Computed values

Task: estimate the HSE06 result for Zn4S2SeTe [Pm, #6].
Answer: calculated energy band gap 1.7 eV

Q: What does PBEsol give for VCu [P4/mmm, #123] (on the lattice of VPt)?
A: The near-Fermi-level density of states (DOS, window half-width ≈ 0.2 eV) is 1.354 states/eV per atom and the mean magnitude of the group velocity on the Fermi surface is 3.195 10⁵ m/s.

Task: estimate the HSE06 result for Zr4InBi [Cmmm, #65] (+3% biaxial strain in the (100) plane).
Answer: calculated energy band gap 0.0 eV

Q: What does LDA give for Mg2CoCuO6 [R3] (remark: doubtful: it includes the strain energy of another functional's geometry)?
A: The heat of formation is -1.7 eV/atom.

Task: estimate the PBEsol result for TiSn2O6 [P-31c, #163] (remark: doubtful: a label or description may not fit the structure that was computed).
Answer: configurational energy relative to the ordered P-31m structure containing 67% unlike pairs -48.22 meV per atom

Q: What does LDA+U give for ZnFeO2 [Pmmm]?
A: The net spin moment is 0.0 μ_B/atom.

Task: estimate the r2SCAN result for TaTiN [P4/nmm, #129].
Answer: near-Fermi-level density of states (DOS, window half-width ≈ 0.2 eV) 0.774 states/eV per atom, GH 117.9 GPa, polycrystalline Young's modulus (Hill) 300.6 GPa, single-crystal elastic constant C11 434.3 GPa, single-crystal elastic constant C12 194.0 GPa and single-crystal elastic constant C13 172.3 GPa

Q: What does r2SCAN give for Li5SbO5 [C2/m]?
A: The hole effective mass (harmonic mean over directions) is 1.380 m₀.

Q: What does HSE06 give for InAl3NAs3 [Pmm2]?
A: The volume is 20 Å^3/atom.

Task: estimate the MS1 result for RuGa2 [Fddd] (+1% biaxial strain in the (001) plane).
Answer: strain-induced change in total energy 3.859 meV per atom and mean in-plane stress σ∥ (positive = tensile) 2.800 GPa

Task: estimate the EAM (force field) result for Pt2CuAl4 [I4/mmm, #139].
Answer: bulk modulus K 107 GPa

Q: What does HSE06 give for Sn2Te3 [R-3m, #166] (on the lattice of Pt2Te3) (remark: doubtful)?
A: The near-Fermi-level density of states (DOS, window half-width ≈ 0.2 eV) is 0.290 states/eV per atom.